Simulation summary

formula & symmetry & system & functional & remark & result & experiment \\
\hline
TaRh & P4/mmm & - & HSE & - & calculated bandgap 0.00 eV & TaRh (phase not stated): band gap = 0 eV (a metal, no gap) \\
rhombohedral Br1 I1 N2 Sr4 & R-3m & point defect $\mathrm{V_{Sr}}$ (q = 0) (site 1 of 2), 32-atom cell, from the pure elements & PET-OMat-S+D3(BJ) (machine-learned potential) & - & E$_{f}$ 4.38 eV & - \\
Cd3Zn5Se4Te4 & R3m & - & GGA-PBEsol & - & G$_{Hill}$ 19.50 GPa; VRH Young's modulus 51.85 GPa; single-crystal elastic constant C11 78.39 GPa; single-crystal elastic constant C12 35.93 GPa; single-crystal elastic constant C13 33.63 GPa & - \\
Ti2TaAl9 & C2/m & (100) surface, 20.5 Å film & r²SCAN & - & density of electronic states g(E) within roughly 0.2 eV on either side of the Fermi level 0.436 states/eV per atom & - \\
orthorhombic Au2 Ga2 Hf1 La1 & Amm2 & - & rMS-RPBEl & - & density of electronic states g(E) within roughly 0.4 eV on either side of the Fermi level 0.592 states/eV per atom & - \\
fcc Co & - & point defect $\mathrm{Be_{Co}}$, 1 in 27 & SevenNet-l3i5 (machine-learned potential) & - & substitution energy -0.49 eV & - \\
Ga1 La1 Rh1 & - & (10-10) thin film, about 12 Å thick (on the ordered crystal's own axes) & HSE12s & - & calculated bandgap 0.00 eV & - \\
orthorhombic Al4 Fe1 La1(001) surface & Pmma & 6.9 Å film & HSE & - & work function 3.08 eV & - \\
InCoSb & F-43m & neutral In interstitial, 24-atom cell, from the pure elements & MS0 & doubtful: it includes the strain energy of another functional's geometry & E$_{f}$ 2.62 eV & - \\
Pd3In & Pm-3m & As substituting for In, 1 in 8 & r²SCAN & - & a-axis length 3.995 angstrom; average nearest-neighbor distance at the 12-coordinate dopant site 2.791 angstrom; per-atom volume change ΔV/V$_{0}$ -0.765 % & - \\
In4Al4N2As3P3 & Cm & - & PET-MAD-S 1.6 (machine-learned potential) & - & G$_{Hill}$ 37.35 GPa; VRH Young's modulus 96.46 GPa; Γ-point frequency of the computational cell's topmost phonon branch 571.6 cm^-1; energy of mixing ΔE$_{mix}$ (reference states: In$_{2}$Al$_{2}$NAs$_{3}$ and In$_{2}$Al$_{2}$NP$_{3}$, both in space group Amm2) 6.788 meV/atom; ν$_{H}$ 0.291; estimated Vickers hardness (empirical correlation) 5.639 GPa & - \\
monoclinic K1 O2 Rb1 S1 Sn2 & C2/m & - & LDA & - & harmonic average of the effective mass of holes over crystal directions 0.127 m₀ & - \\
Fr2NaFeCl6 & Fm-3m & neutral O interstitial, 30-atom cell & TASK & - & calculated largest eigenvalue gap in the neighborhood of the Fermi level 1.099 eV; calculated E$_{gap}$ (HOMO-LUMO) 1.099 eV & - \\
monoclinic Al3 Pt1 Ru4 Ti2 & Cm & - & r²SCAN & - & a-axis length 7.417 angstrom; b-axis length 4.282 angstrom; lattice parameter c 9.068 angstrom & - \\
tetragonal Cr1 V4 W3 & P4/mmm & - & HISS & - & density of electronic states g(E) within roughly 0.4 eV on either side of the Fermi level 0.767 states/eV per atom & - \\
orthorhombic Al1 Ru3 Sc2 & Cmmm & - & PET-MAD-S 1.6 (machine-learned potential) & - & G$_{Hill}$ 69.01 GPa; VRH Young's modulus 180.0 GPa; ν$_{H}$ 0.304; longitudinal wave velocity of the polycrystalline aggregate 5.692 km s⁻¹; isotropic aggregate V$_{S}$ 3.019 km s⁻¹; Debye temperature from elastic constants 404.1 K & - \\
NbPt & P4/mmm & - & HISS & - & density of electronic states g(E) within roughly 0.4 eV on either side of the Fermi level 0.407 states/eV per atom & - \\
rhombohedral Co4 Mn1 Te6 & R-3 & - & HSE & not the ground state & magnetic moment per atom 0.70 μB per atom & - \\
tetragonal Br1 H2 I1 Sr2 & P4mm & point defect $\mathrm{Te_{I}}$, 1 in 8 & r2SCAN+D3(BJ) & - & calculated largest eigenvalue gap in the neighborhood of the Fermi level 3.010 eV; calculated E$_{gap}$ (HOMO-LUMO) 0.710 eV & - \\
Pd3AuBi6Sb2 & R-3 & (0001) surface, 7.9 Å film & HSE & doubtful: it includes the strain energy of another functional's geometry & γ$_{surf}$ 0.34 J/m^2 & - \\
cubic K3 S4 W1 & I-43m & point defect $\mathrm{V_{K}}$ (q = 0), 32-atom cell, from the pure elements & optB88-vdW & doubtful: it includes the strain energy of another functional's geometry & E$_{f}$ 1.19 eV & - \\
KHg4Bi2As & P4/mmm & - & optB88-vdW & - & density of electronic states g(E) within roughly 0.4 eV on either side of the Fermi level 0.428 states/eV per atom & - \\
monoclinic Mg13 Mn1 & C2/m & - & PET-OMat-S (machine-learned potential) & not the ground state & formation energy from the elements 0.06 eV per atom & - \\
monoclinic Pt1 S9 Se1 Sn4 & Cm & 2D form, 1 layer & HISS & doubtful & EA 4.74 eV & - \\